Computed values

Compound	Symmetry	System	Functional	Remark	Result
α-Al2O3	R-3c	point defect Cr_Al, charge +2, spin 1/2, about C1 symmetry, nucleus: O with 3 Al at 1.88 to 2.02 Å and 1 Cr at 1.94 Å, 1.94 Å from the atom with the most spin	PBEsol on HSE06 geometries	-	¹⁷O Fermi contact term 1.09 MHz; ¹⁷O dipolar hyperfine coupling T (A∥ = a_iso + 2T) 2.01 MHz; ¹⁷O NQCC -2.98 MHz; ∫(ρ↑ − ρ↓) dV over the atom's Voronoi cell 0.001 electrons
rutile GeO2	P42/mnm	Ru on Ge's site, charge +1, spin 3/2, about D2h symmetry, nucleus: O with 3 Ge at 1.88 to 1.91 Å, 3.92 Å from the atom with the most spin, mean of 8 alike	r2SCAN on HSE06 geometries	in a test radical the isotropic part was over 25% off the all-electron value	¹⁷O Fermi contact term -0.60 MHz; ¹⁷O dipolar hyperfine coupling T (A∥ = a_iso + 2T) -0.42 MHz
ZrHfO4	Pc	nearest-neighbor Ta_Hf–Sc_Hf pair, polar orthorhombic phase, Hf and Zr in alternate (001) planes, charge +1, spin 1/2, about C1 symmetry, nucleus: O with 2 Zr at 2.04 to 2.15 Å and 1 Hf at 2.15 Å, 2.76 Å from the atom with the most spin	r2SCAN on HSE06 geometries	in a test radical the isotropic part was over 25% off the all-electron value	¹⁷O Fermi contact term -5.75 MHz; ¹⁷O dipolar hyperfine coupling T (A∥ = a_iso + 2T) -4.86 MHz
monoclinic HfO2	P21/c	Sc on Hf's site next to W on Hf's site, charge 0, spin 1/2, about C1 symmetry, nucleus: O with 1 W at 1.90 Å, 1 Hf at 2.10 Å and 1 Sc at 2.26 Å, 1.9 Å from the atom with the most spin	PBEsol on HSE06 geometries	-	¹⁷O Fermi contact term 1.69 MHz; ¹⁷O dipolar hyperfine coupling T (A∥ = a_iso + 2T) -5.90 MHz; ¹⁷O NQCC -2.25 MHz; ∫(ρ↑ − ρ↓) dV over the atom's Voronoi cell 0.040 electrons
α-quartz SiO2	P3221	Sn on Si's site next to Zr on Si's site, charge +1, spin 1/2, about C1 symmetry, nucleus: O with 1 Si at 1.62 Å and 1 Zr at 1.93 Å, 2.57 Å from the atom with the most spin	DD-PBE0 on HSE06 geometries	-	¹⁷O Fermi contact term -12.6 MHz; ¹⁷O dipolar hyperfine coupling T (A∥ = a_iso + 2T) -4.90 MHz; ¹⁷O NQCC -2.91 MHz; ∫(ρ↑ − ρ↓) dV over the atom's Voronoi cell 0.025 electrons
MgO	-	nearest-neighbor v_Mg–Na_Mg pair, charge +1, spin 2, about C2v symmetry, nucleus: O with 5 Mg at 2.06 to 2.09 Å, 3.04 Å from the atom with the most spin, mean of 2 alike	r2SCAN on HSE06 geometries	in a test radical the isotropic part was over 25% off the all-electron value	¹⁷O Fermi contact term -7.95 MHz; ¹⁷O dipolar hyperfine coupling T (A∥ = a_iso + 2T) -6.05 MHz
monoclinic ZrO2	P21/c	Ge on Zr's site next to Ti on Zr's site, charge +1, spin 1/2, about C1 symmetry, nucleus: O with 3 Zr at 2.12 to 2.22 Å and 1 Ti at 2.37 Å, 2.51 Å from the atom with the most spin	PBEsol on HSE06 geometries	a lower, rearranged state exists	¹⁷O Fermi contact term -4.92 MHz; ¹⁷O dipolar hyperfine coupling T (A∥ = a_iso + 2T) -4.48 MHz; ¹⁷O NQCC -0.94 MHz; ∫(ρ↑ − ρ↓) dV over the atom's Voronoi cell 0.026 electrons
InGaZnO4	P2/m	W on In's site next to a vacancy of In, Ga and Zn ordered in rows, charge -1, spin 1/2, on the In site with 6 O at a mean 2.19 Å and the In site with 6 O at a mean 2.19 Å, about C1 symmetry, nucleus: O with 1 W at 2.03 Å, 1 Zn at 2.03 Å and 2 In at 2.21 to 2.27 Å, 2.03 Å from the atom with the most spin	r2SCAN on HSE06 geometries	sensitive to the k-mesh; in a test radical the isotropic part was over 25% off the all-electron value	¹⁷O Fermi contact term -7.70 MHz; ¹⁷O dipolar hyperfine coupling T (A∥ = a_iso + 2T) -5.47 MHz
β-Ga2O3	-	nearest-neighbor Mg_Ga–Al_Ga pair, charge 0, spin 1/2, on the Ga site with 6 O at a mean 2.00 Å and the Ga site with 6 O at a mean 2.00 Å, about C1 symmetry, nucleus: O with 2 Ga at 1.86 Å and 1 Al at 1.88 Å, 2.65 Å from the atom with the most spin	HSE06	-	¹⁷O Fermi contact term -9.08 MHz; ¹⁷O dipolar hyperfine coupling T (A∥ = a_iso + 2T) -8.80 MHz; ¹⁷O NQCC 5.88 MHz; electric field gradient asymmetry parameter 0.12; ∫(ρ↑ − ρ↓) dV over the atom's Voronoi cell 0.048 electrons; Ns↑ − Ns↓ in the atom's PAW sphere 0.002 electrons
rutile TiO2	P42/mnm	point defect Pt_Ti, charge +1, spin 1/2, about C1 symmetry, nucleus: O with 2 Ti at 1.94 to 2.02 Å and 1 Pt at 1.97 Å, 2.76 Å from the atom with the most spin	r2SCAN on HSE06 geometries	in a test radical the isotropic part was over 25% off the all-electron value	¹⁷O Fermi contact term -2.70 MHz; ¹⁷O dipolar hyperfine coupling T (A∥ = a_iso + 2T) -5.31 MHz
cubic Y2O3	-	nearest-neighbor H_i–H_i pair, charge -1, spin 1/2, about C3 symmetry, nucleus: O with 4 Y at 2.26 to 2.35 Å and 1 H at 2.40 Å, 2.4 Å from the atom with the most spin, mean of 3 alike	HSE06	this charge is never the stable one	¹⁷O Fermi contact term -21.1 MHz; ¹⁷O dipolar hyperfine coupling T (A∥ = a_iso + 2T) -13.1 MHz; ¹⁷O NQCC -1.15 MHz; electric field gradient asymmetry parameter 0.39; ∫(ρ↑ − ρ↓) dV over the atom's Voronoi cell 0.075 electrons; Ns↑ − Ns↓ in the atom's PAW sphere 0.003 electrons
zircon (ZrSiO4)	-	nearest-neighbor H_i–La_Zr pair, charge +2, spin 1, about C1 symmetry, nucleus: O with 1 Si at 1.64 Å and 1 Zr at 2.09 Å, 6.8 Å from the atom with the most spin	DD-PBE0 on HSE06 geometries	the defect's images may have set the spin's place	¹⁷O Fermi contact term -33.0 MHz; ¹⁷O dipolar hyperfine coupling T (A∥ = a_iso + 2T) -42.7 MHz; ¹⁷O NQCC -8.45 MHz; ∫(ρ↑ − ρ↓) dV over the atom's Voronoi cell 0.520 electrons